r2SCAN predicts that Au4CuMg2 (I4/mmm, #139) has an elastic shear modulus of 28.0 GPa, a Young's modulus (Y) of 77.3 GPa, a Poisson ratio (ν) of 0.38, a ρ_calc of 12.1 g/cm3, a bulk modulus B of 105 GPa and a universal anisotropy index A^U of 1.6.